[DFT-LDA] TiGe (space group P213): near-Fermi-level density of states (DOS, window half-width ≈ 0.2 eV) = 0.997 states/eV per atom